Calculations on CsCl-type MnHg (Pm-3m) with DFT (PBE) (remark: not the ground state) yield a magnetization M of 2.0 μB per atom. Experiment gives GeS (Pnma) a formation enthalpy of -17 kcal/mol (298 K). Calculations on GeS (R3m) with DFT (PBEsol) (remark: doubtful: it includes the strain energy of another functional's geometry) yield a formation energy from the elements of -0.3 eV/atom. With PET-MAD-S 1.6+D3(BJ) (machine-learned potential), we obtain for Zn2AsBr (P2) (remark: without LO-TO splitting) a highest Γ-point phonon frequency of 309 cm^-1. With DFT (PBEsol), we obtain for MgCdTe2 (R3m) (+1.5% biaxial strain in the (0001) plane) a mh* (harmonic average over directions) of 0.282 m_e, an E_strain of 2.993 meV per atom and an average in-plane stress (tensile positive) of 0.993 GPa. With r2SCAN meta-GGA, we obtain for Li2HSeCl (Imma) (remark: doubtful: it includes the strain energy of another functional's geometry) a formation energy from the elements of -1.2 eV/atom. Measurements on unstrained TiO2 (anatase, I41/amd) find a hole mass of 0.8 m_e (298 K). Calculations on anatase TiO2 (I41/amd) (-3% biaxial strain in the (110) plane, other dimensions held) with DFT (PBEsol) (remark: doubtful) yield a mh* (harmonic average over directions) of 1.354 m_e and an E_strain of 28.18 meV per atom. With r²SCAN+rVV10, we obtain for Mn5FeSi2 (Amm2) a mean density of states in a window of roughly ±0.2 eV centred on EF of 0.660 states/eV per atom, a degree of spin polarisation around EF of -35.01 % and a maximum local spin moment of 3.138 μB. With r2SCAN meta-GGA, we obtain for an atomically thin sheet of ordered AlTe0.5Se0.5 (remark: doubtful) an ionization energy of 5.6 eV. With DFT (PBEsol), we obtain for Cd3SeTe2 (Imm2) an electron band mass of 0.05 m_e. With DFT (PBE), we obtain for La3Ni3Zn (Cmcm) a maximum local spin moment of 0.000 μB. With r2SCAN meta-GGA, we obtain for TiWO4 (I-4m2) (-2.25% biaxial strain in the (001) plane) a cell volume per atom of 11 Å^3/atom. With PET-OMat-S (machine-learned potential), we obtain for Pr2CuO4 (I4/mmm) (applied [100]–[001] shear of +2.4%) an E_strain of 0.894 meV per atom and a shear stress σs of 0.831 GPa.